Computed values

r2SCAN-D4//ωB97X-D3(BJ) run on gas-phase dissociation CoMe(CO) → CoMe + CO (remark: not checked against measurements) finished: bond cleavage energy at 0 K = 1.85 eV
ωB97M-V//ωB97X-D3(BJ) run on gas-phase dissociation InMe2(CH2Ph) → InMe2 + CH2Ph (remark: not checked against measurements) finished: bond cleavage energy at 0 K = 2.27 eV
r2SCAN-D4//ωB97X-D3(BJ) run on gas-phase TiH homolysis to Ti and H (remark: not checked against measurements; a ground state's spin is unsure) finished: bond cleavage energy at 0 K = 2.99 eV
B2GP-PLYP-D3(BJ)//ωB97X-D3(BJ) run on gas-phase dissociation GeH2(SMe2) → GeH(SMe2) + H (remark: not checked against measurements) finished: bond cleavage energy at 0 K = 2.89 eV
ωB97M-V//ωB97X-D3(BJ) run on loss of OH from Sc(OH)3 to give Sc(OH)2 in the gas phase (remark: not checked against measurements) finished: bond cleavage energy at 0 K = 5.43 eV
r2SCAN-D4//ωB97X-D3(BJ) run on cleavage of the PO(OH)–O bond in gas-phase PO2(OH) (remark: not checked against measurements) finished: bond cleavage energy at 0 K = 5.12 eV
B2GP-PLYP-D3(BJ)//ωB97X-D3(BJ) run on cleavage of the ZrI2–O bond in gas-phase ZrOI2 (remark: not checked against measurements) finished: bond cleavage energy at 0 K = 7.75 eV
r2SCAN-D4//ωB97X-D3(BJ) run on cleavage of the MoF2–Cl bond in gas-phase MoF2Cl (remark: not checked against measurements) finished: bond cleavage energy at 0 K = 4.21 eV
PBE0-D3(BJ)//ωB97X-D3(BJ) run on gas-phase dissociation BCl2(NEt2) → BCl2 + NEt2 (remark: not checked against measurements) finished: bond cleavage energy at 0 K = 5.17 eV
B2GP-PLYP-D3(BJ)//ωB97X-D3(BJ) run on gas-phase dissociation GaMe(O2CH) → GaMe + O2CH (remark: not checked against measurements) finished: bond cleavage energy at 0 K = 3.34 eV
B2GP-PLYP-D3(BJ)//ωB97X-D3(BJ) run on the gas-phase dissociation AsI → As + I (remark: not checked against measurements) finished: bond cleavage energy at 0 K = 2.07 eV
B2GP-PLYP-D3(BJ)//ωB97X-D3(BJ) run on the gas-phase dissociation ZnEt(iBu) → ZnEt + iBu (remark: not checked against measurements) finished: bond cleavage energy at 0 K = 2.88 eV
r2SCAN-D4//ωB97X-D3(BJ) run on cleavage of the InF2(CO)–F bond in gas-phase InF3(CO) (remark: not checked against measurements) finished: bond cleavage energy at 0 K = 4.53 eV
PBE0-D3(BJ)//ωB97X-D3(BJ) run on cleavage of the ReOF2–F bond in gas-phase ReOF3 (remark: not checked against measurements) finished: bond cleavage energy at 0 K = 4.11 eV
ωB97M-V//ωB97X-D3(BJ) run on gas-phase dissociation SiMe2(NMe2)2 → SiMe(NMe2)2 + CH3 (remark: not checked against measurements) finished: bond cleavage energy at 0 K = 4.02 eV
r2SCAN-D4//ωB97X-D3(BJ) run on the gas-phase dissociation BH3(CO) → BH3 + CO (remark: not checked against measurements) finished: bond cleavage energy at 0 K = 1.48 eV
ωB97M-V//ωB97X-D3(BJ) run on the gas-phase dissociation AlCpCl2 → AlCl2 + Cp (remark: not checked against measurements) finished: bond cleavage energy at 0 K = 3.52 eV
ωB97M-V//ωB97X-D3(BJ) run on gas-phase dissociation IrCp(CO)(NMe3) → IrCp(NMe3) + CO (remark: not checked against measurements; far from the other functionals) finished: bond cleavage energy at 0 K = 2.71 eV
ωB97M-V//ωB97X-D3(BJ) run on gas-phase dissociation TaEtCl → TaCl + C2H5 (remark: not checked against measurements; a ground state's spin is unsure) finished: bond cleavage energy at 0 K = 3.17 eV
PBE0-D3(BJ)//ωB97X-D3(BJ) run on the gas-phase dissociation SiCl(NH2)2 → SiCl(NH2) + NH2 (remark: not checked against measurements) finished: bond cleavage energy at 0 K = 2.59 eV
r2SCAN-D4//ωB97X-D3(BJ) run on the gas-phase dissociation SbClBr → SbCl + Br (remark: not checked against measurements) finished: bond cleavage energy at 0 K = 2.78 eV
r2SCAN-D4//ωB97X-D3(BJ) run on the gas-phase dissociation TeF3 → TeF2 + F (remark: not checked against measurements) finished: bond cleavage energy at 0 K = 3.52 eV
r2SCAN-D4//ωB97X-D3(BJ) run on gas-phase dissociation SnMe3(dmae) → SnMe3 + dmae, dmae: 2-dimethylaminoethoxo (remark: not checked against measurements) finished: bond cleavage energy at 0 K = 3.17 eV
PBE0-D3(BJ)//ωB97X-D3(BJ) run on gas-phase dissociation SiMe3(CF3) → SiMe3 + CF3 (remark: not checked against measurements) finished: bond cleavage energy at 0 K = 3.77 eV